| crystal | symmetry | case | functional | remark | effective mass of electrons [m₀] |
|---|---|---|---|---|---|
| tetragonal phosphonium bromide (PH4Br) | P4/nmm | isolated sheet, 1-layer-thick film | HISS | - | 0.93 |
| monoclinic aluminum niobate (AlNbO4) | P2/c | - | TASK | - | 1.63 |
| orthorhombic Fr3KBrCl3 | Amm2 | - | PBEsol | - | 0.36 |
| monoclinic AgNCO | P21/m | - | rVV10 | - | 1.72 |
| orthorhombic CaPbGeO4 | Fdd2 | - | optB86b-vdW | - | 1.03 |
| Zn5SSe3Te | R3m | - | r2SCAN+rVV10+SOC | - | 0.13 |
| GaCl | C2/m | sheet, 2 layers | HSE06+D3 | doubtful | 0.52 |
| monoclinic ZrSn2PtSe8 | C2 | isolated sheet, number of layers: 2 | HSE06 | - | 0.81 |
| GaAlSe3 | R3c | - | PBEsol | doubtful: the gap is so narrow that the bands may be inverted | 0.05 |
| monoclinic AuTlBr4 | C2/m | - | rVV10 | - | 0.62 |
| rhombohedral GeBi2S4 | R-3m | - | r2SCAN | - | 0.24 |
| monoclinic La3YNi4O10 | Pm | - | r2SCAN | - | 2.15 |
| tetragonal RbNa2ReO4 | I-4 | - | r2SCAN | doubtful | 3.47 |
| orthorhombic Pb5SnSe6 | Amm2 | - | r2SCAN+rVV10 | - | 0.19 |
| hexagonal BaBrI | P-62m | - | r2SCAN | - | 0.58 |
| monoclinic ordered In0.5Ga0.5S0.5Se0.5 | Cm | isolated sheet, number of layers: 2 | rev-vdW-DF2 | - | 0.34 |
| In5AlAsP5 | R3 | - | r2SCAN | - | 0.10 |
| monoclinic Cs2H4AsPO8 | C2 | - | vdW-DF2 | - | 0.50 |
| NaCuP6O16 | C2/m | - | r2SCAN | - | 0.67 |
| orthorhombic Ga2AlN2P | Imm2 | - | GAM | - | 0.19 |
| rhombohedral CaBi2S4 | R-3m | - | r2SCAN+D3(BJ) | - | 0.31 |
| Li3NbO4 | Pmn21 | - | TASK | - | 4.53 |
| orthorhombic ordered Ba0.5Sr0.5BiCuS3 | Amm2 | - | PBEsol | doubtful | 0.35 |
| monoclinic In2Al3GaSe6 | Cm | - | rev-vdW-DF2 | - | 0.28 |